First-principles data

* CsTiW₂O₈ in C2/m, no. 12: r²SCAN+U shifted to the HSE06 gap calculated optical absorption onset relative to E_g 0.39 eV, threshold energy for direct absorption of 10 per micrometer 3.28 eV, direct absorption coefficient at 589 nm 0.00 per μm, theoretical maximum power conversion efficiency of a 0.5 μm thick solar cell from direct absorption 10.1 %
* K2CdSn in Cmcm: r²SCAN shifted to the HSE06 gap calculated optical absorption onset relative to E_g 0.34 eV, threshold energy for direct absorption of 10 per micrometer 1.52 eV, direct absorption coefficient at 589 nm 51 per μm, theoretical maximum power conversion efficiency of a 0.5 μm thick solar cell from direct absorption 3.7 %
* HgGa₄As₄S in R3m, no. 160: r²SCAN shifted to the HSE06 gap calculated optical absorption onset relative to E_g 0.10 eV, threshold energy for direct absorption of 10 per micrometer 2.44 eV, direct absorption coefficient at 589 nm 6.1 per μm, theoretical maximum power conversion efficiency of a 0.5 μm thick solar cell from direct absorption 29.1 %
* Ag₂PdAuBr₆ in P1, no. 1: r²SCAN+rVV10 shifted to the HSE06 gap calculated optical absorption onset relative to E_g 0.06 eV, threshold energy for direct absorption of 10 per micrometer 1.18 eV, direct absorption coefficient at 589 nm 15 per μm, theoretical maximum power conversion efficiency of a 0.5 μm thick solar cell from direct absorption 25.1 %
* K₃Li₂RhF₉ in P-3m1, no. 164: r²SCAN shifted to the HSE06 gap calculated optical absorption onset relative to E_g 0.00 eV, threshold energy for direct absorption of 10 per micrometer 2.28 eV, direct absorption coefficient at 589 nm 0.00 per μm, theoretical maximum power conversion efficiency of a 0.5 μm thick solar cell from direct absorption 9.6 %
* Ba₂SrCaSb₂O in Immm, no. 71: r²SCAN+rVV10 shifted to the HSE06 gap calculated optical absorption onset relative to E_g 0.06 eV, threshold energy for direct absorption of 10 per micrometer 2.44 eV, direct absorption coefficient at 589 nm 7.2 per μm, theoretical maximum power conversion efficiency of a 0.5 μm thick solar cell from direct absorption 27.3 %
* Cu₃Ga₃Te₄Se₂ in C2, no. 5: r²SCAN+rVV10 shifted to the HSE06 gap calculated optical absorption onset relative to E_g 0.06 eV, threshold energy for direct absorption of 10 per micrometer 2.26 eV, direct absorption coefficient at 589 nm 7.2 per μm, theoretical maximum power conversion efficiency of a 0.5 μm thick solar cell from direct absorption 31.2 %
* FeTiO₃ (ferrous titanate) in Cmcm, no. 63: r²SCAN+U shifted to the HSE06 gap calculated optical absorption onset relative to E_g 0.53 eV, threshold energy for direct absorption of 10 per micrometer 3.03 eV, direct absorption coefficient at 589 nm 0.00 per μm, theoretical maximum power conversion efficiency of a 0.5 μm thick solar cell from direct absorption 3.1 %
* AgPuI4 in P2/m: r²SCAN+rVV10 shifted to the HSE06 gap calculated optical absorption onset relative to E_g 0.22 eV, threshold energy for direct absorption of 10 per micrometer 4.36 eV, direct absorption coefficient at 589 nm 0.00 per μm, theoretical maximum power conversion efficiency of a 0.5 μm thick solar cell from direct absorption 13.5 %
* Gd₂OSe₂ in Pnma, no. 62: r²SCAN shifted to the HSE06 gap calculated optical absorption onset relative to E_g 0.34 eV, threshold energy for direct absorption of 10 per micrometer 3.20 eV, direct absorption coefficient at 589 nm 0.00 per μm, theoretical maximum power conversion efficiency of a 0.5 μm thick solar cell from direct absorption 6.4 %
* YAgHg2F8 in I422: r²SCAN shifted to the HSE06 gap calculated optical absorption onset relative to E_g 0.94 eV, threshold energy for direct absorption of 10 per micrometer 5.98 eV, direct absorption coefficient at 589 nm 0.00 per μm, theoretical maximum power conversion efficiency of a 0.5 μm thick solar cell from direct absorption 2.7 %
* FeTiRuO₆ in P-31c, no. 163: r²SCAN+U shifted to the HSE06 gap calculated optical absorption onset relative to E_g 0.49 eV, threshold energy for direct absorption of 10 per micrometer 2.71 eV, direct absorption coefficient at 589 nm 0.00 per μm, theoretical maximum power conversion efficiency of a 0.5 μm thick solar cell from direct absorption 10.7 %